Calculations on GeAs₄Se₈ in F4̄3m, #216 with r²SCAN+rVV10 yield an electrons per atom (filled shells, Se 4p) of 4.3 and a band centre from the valence band top (filled shells, Se 4p) of -2.73 eV.

Calculations on RbK₃H₄ in Pm3̄m, #221 with r2SCAN meta-GGA yield an electron density of states mass of 1.2 m_e, an effective density of conduction states at 300 K of 3.2e+19 per cm³, a distance to the next conduction band of 0.00 eV, a hole mass of 1.8 m_e, a hole density of states mass of 3.5 m_e and an effective density of valence states at 300 K of 1.6e+20 per cm³.

With r2SCAN meta-GGA, we obtain for Cs2PdCl2F4 in I4/mmm a distance to the next valence band of 0.00 eV.

Calculations on Fr2RbMnO4 in Imm2 with r²SCAN+U shifted to the HSE06 gap yield an onset of direct absorption at 1 per μm of 3.47 eV, a theoretical onset above band gap of 0.04 eV, an onset of direct absorption at 10 per μm of 3.56 eV, a direct absorption at 589 nm of 0.00 per μm and an efficiency of an ideal solar cell 0.5 μm thick by direct absorption of 1.4 %.

With r²SCAN+rVV10, we obtain for Ba₂Ca₃Sb₄ in P2₁/c, #14 a distance to the next valence band of 0.00 eV.

With r2SCAN meta-GGA, we obtain for VFeAlC in P-3m1 a largest spin moment within a sphere of 1.69 μB.

With r²SCAN+rVV10, we obtain for C₁₂H₁₀BrNO in P1̄, #2 a hole mass (at 8° from c) of 13 m_e and a hole mass (at 14° from b) of 34 m_e.

Calculations on Rb₃Ce₂AcS₆ in C2/m, #12 with HSE06 hybrid DFT yield a theoretical band gap of 3.2 eV.

With r2SCAN meta-GGA, we obtain for YCu₂Al in P6₃/mmc, #194 an interband ε2 (3 eV) of 8.5 and an interband ε2 (5 eV) of 8.2.

With r2SCAN meta-GGA, we obtain for Cr2Pt9Zn in P4/mmm an elastic constant (C11) of 328 GPa, an elastic constant (C12) of 189 GPa, an elastic constant (C13) of 193 GPa, an elastic constant (C33) of 326 GPa, an elastic constant (C44) of 112 GPa and an elastic constant (C66) of 109 GPa.

Calculations on ScPd₂Zn in Fm3̄m, #225 with r2SCAN meta-GGA yield a states at the Fermi level per eV per atom of its element (Sc 3d) of 0.78, a states at the Fermi level per eV per atom of its element (Pd 4d) of 0.21 and a states at the Fermi level per eV per atom of its element (Zn 3d) of 0.007.

With r²SCAN shifted to the HSE06 gap, we obtain for Y₃AsS₆ in Cmc2₁, #36 a refractive index at 589 nm (along a) of 2.72, a refractive index at 589 nm (along b) of 2.78 and a refractive index at 589 nm (along c) of 2.91.

Calculations on Na(NH₃)₂Br in C2/c, #15 with HSE06 hybrid DFT yield a theoretical least direct gap of 5.42 eV and a theoretical band gap with spin-orbit coupling of 5.27 eV.

Calculations on ZnCr₂VO₆ in P1, #1 with r²SCAN+U yield an energy above hull of 76 meV/atom and a density of 5.30 g/cm³.

With r2SCAN meta-GGA, we obtain for CrB-type ThCo a plasma frequency of 5.41 eV, a rms Fermi velocity of 5.89 ×10⁵ m/s, a resistivity times mean free path of 10.4 ×10⁻¹⁶ Ω m², a lowest plasma frequency of 4.02 eV, a highest plasma frequency of 6.01 eV and a resistivity times mean free path along best axis of 8.27 ×10⁻¹⁶ Ω m².

With r2SCAN meta-GGA, we obtain for NaAcFeH6 in P3m1 a theoretical band gap of 1.3 eV.